Computed values

At the r²SCAN level, the actinium arsenide AcAs (No. 225) shows a net spin moment of 0.00 μB per atom. According to r²SCAN, the potassium bismuth oxide KBiO2 (No. 15) has a net spin moment of 0.00 μB per atom. According to r²SCAN, the manganese iron silicide MnFe6Si (No. 200) has a net spin moment of 1.43 μB per atom. At the r²SCAN level, the potassium cobalt manganese telluride KCoMnTe2 (No. 9) (remark: the magnetic order is undecided) shows a net spin moment of 0.00 μB per atom. According to r²SCAN, the strontium yttrium zinc selenide SrY11Zn2Se10 (No. 129) has a net spin moment of 0.00 μB per atom. According to r²SCAN+rVV10, Zr2InCBi (P-3m1) has a net spin moment of 0.00 μB per atom. According to r²SCAN, Na2Ba4C12H7 (No. 164) has a net spin moment of 0.00 μB per atom. According to r²SCAN, Mn2FeGa2Al (Pmm2) has a net spin moment of 0.00 μB per atom. According to HSE06, the copper beryllium aluminum selenide CuBe2AlSe4 (No. 82) has a net spin moment of 0.00 μB per atom. At the r²SCAN level, the cesium silver iodide CsAg2I3 (No. 63) shows a net spin moment of 0.00 μB per atom. At the r²SCAN level, Sc3TiAs4 (R-3m) (remark: the magnetic order is undecided) shows a net spin moment of 0.00 μB per atom. According to HSE06+D3, the silver mercury indium telluride AgHg2InTe4 (No. 121) has a net spin moment of 0.00 μB per atom. At the r²SCAN+U level, Sr3Ca3Mn5TiO18 (No. 82) shows a net spin moment of 0.10 μB per atom. At the HSE06 level, BiMg6RhSn10O30 (Cm) shows a net spin moment of 0.00 μB per atom. According to HSE06, the copper magnesium aluminum oxide CuMg30AlO32 (No. 123) has a net spin moment of 0.00 μB per atom. At the r²SCAN+rVV10 level, the calcium yttrium platinum telluride CaY8PtTe8 (No. 148) shows a net spin moment of 0.00 μB per atom.